DFT results

We ran r²SCAN on tetragonal Cr₅Ge₃ (I4/mcm) and found that its shear modulus is 53.4 GPa, its Young's modulus is 132 GPa, its Poisson ratio is 0.23, its density is 6.74 g/cm³, its hydrostatic bulk modulus is 82.4 GPa and its universal anisotropy index is 0.15.
We ran r²SCAN on tetragonal CNZr₄ (I4₁md) and found that its shear modulus is 94.5 GPa, its Young's modulus is 240 GPa, its Poisson ratio is 0.27, its density is 6.50 g/cm³, its hydrostatic bulk modulus is 171 GPa and its universal anisotropy index is 0.53.
When monoclinic N₆TiZr₅ (C2/m) is calculated with r²SCAN, the shear modulus is 156 GPa, the Young's modulus is 391 GPa, the Poisson ratio is 0.25, the density is 6.97 g/cm³, the hydrostatic bulk modulus is 263 GPa and the universal anisotropy index is 0.31.
We ran r²SCAN on monoclinic Ga₃Pd₂Y₂ (C2/m) and found that its shear modulus is 43.2 GPa, its Young's modulus is 114 GPa, its Poisson ratio is 0.32, its density is 7.52 g/cm³, its hydrostatic bulk modulus is 103 GPa and its universal anisotropy index is 0.47.
We ran r²SCAN on tetragonal AlAu₄Ca₂Zn₃ (P4̄m2) and found that its shear modulus is 9.9 GPa, its Young's modulus is 28.5 GPa, its Poisson ratio is 0.44, its density is 9.01 g/cm³, its hydrostatic bulk modulus is 72.2 GPa and its universal anisotropy index is 3.8.
We ran r2SCAN+rVV10 on tetragonal Nb₂Se (P4/nmm) and found that its shear modulus is 46.9 GPa, its Young's modulus is 118 GPa, its Poisson ratio is 0.26, its density is 7.71 g/cm³, its hydrostatic bulk modulus is 63.6 GPa and its universal anisotropy index is 2.9.
When orthorhombic LaRhSe₃ (Pnma) is calculated with r²SCAN, the shear modulus is 39.8 GPa, the Young's modulus is 103 GPa, the Poisson ratio is 0.30, the density is 7.13 g/cm³, the hydrostatic bulk modulus is 84.2 GPa and the universal anisotropy index is 0.68.
When tetragonal AlMoO₉P₂ (P4/ncc) is calculated with r2SCAN+U, the shear modulus is 35.0 GPa, the Young's modulus is 77.5 GPa, the Poisson ratio is 0.11, the density is 3.23 g/cm³, the hydrostatic bulk modulus is 31.5 GPa and the universal anisotropy index is 2.2.